First-principles data

Q: What does r²SCAN+rVV10 give for FeS$_{2}$(100) (Pa$\bar{3}$) covered by DyH$_{2}$(110) (Fm$\bar{3}$m)?
A: The shortest distance across the interface is 1.57 angstrom and the interfacial dipole is -2.64 eV.

Task: estimate the r²SCAN result for VPd2 on 4H-SiC(000-1).
Answer: interfacial energy 1.17 J m-2

Q: What does r²SCAN+rVV10 with HSE06 band edges give for TaAs(103) (I4$_{1}$md)/Bi$_{4}$Ge$_{3}$O$_{12}$(110) (I$\bar{4}$3d) (remark: this method failed a lab check: a barrier's change between two metals on one substrate)?
A: The p-type Schottky barrier is 2.84 eV.

Task: estimate the r²SCAN result for YGa2 on InGaP2(001).
Answer: interfacial energy -0.24 J m-2

Q: What does r²SCAN+rVV10 with HSE06 band edges give for Hf$_{2}$S(0001) (P6$_{3}$/mmc)/Te(10$\bar{1}$0) (P3$_{1}$21) (remark: this method failed a lab check: a barrier's change between two metals on one substrate)?
A: The n-type Schottky barrier is 0.51 eV and the p-type Schottky barrier is -0.10 eV.

Task: estimate the r²SCAN+rVV10 with dielectric-dependent hybrid r²SCAN band edges result for a Ge(110) (Fd$\bar{3}$m)/CuBr(110) (F$\bar{4}$3m) heterostructure (remark: not checked against measurements).
Answer: E$_{v}$(film) - E$_{v}$(substrate) 1.43 eV and E$_{c}$(film) - E$_{c}$(substrate) -0.64 eV
Experimentally, the interface of Ge with CuBr has a valence band offset of 0.7 eV (Ge's edge is the higher, photoemission) and a conduction band offset of 1.6 eV (in size, photoemission).

Task: estimate the r²SCAN+rVV10 with HSE06 band edges result for P63/mmc SrCuAs(10-12) on I-42d MgGeAs2(110).
Answer: E$_{v}$(film) - E$_{v}$(substrate) 0.75 eV and E$_{c}$(film) - E$_{c}$(substrate) -0.24 eV

Task: estimate the r²SCAN+rVV10 result for I-42d CdSnP2(101) on P3121 Te(10-10).
Answer: ideal work of separation (W$_{sep}$) 0.58 J m-2, shortest distance across the interface 2.50 angstrom and interfacial dipole -0.32 eV

Q: What does r²SCAN+rVV10 give for P63mc MoN(10-11) on Fm-3m Mg2Si(111) (remark: this method failed a lab check: work of separation)?
A: The ideal work of separation (W$_{sep}$) is 1.69 J m-2.

Q: What does r²SCAN+rVV10 give for orthorhombic TiGe2 (010)/rhombohedral BaSnF6 (11-20)?
A: The shortest distance across the interface is 2.25 angstrom and the interfacial dipole is 0.92 eV.

Task: estimate the r²SCAN+rVV10 result for Co$_{2}$MnGe(110) (Fm$\bar{3}$m) covered by MnSb(10$\bar{1}$0) (P6$_{3}$/mmc).
Answer: ideal work of separation (W$_{sep}$) 2.31 J m-2, shortest distance across the interface 2.50 angstrom and ΔΦ (film relative to the substrate) 0.00 eV

Task: estimate the r²SCAN+rVV10 result for 1L-Sb$_{2}$Te$_{3}$ supported on Pt(111).
Answer: unrelaxed interfacial cleavage energy 1.689 J m-2, interfacial separation d$_{int}$ 2.287 angstrom, contact work function 5.824 eV and VL shift on addition of the two-dimensional layer -1.188 eV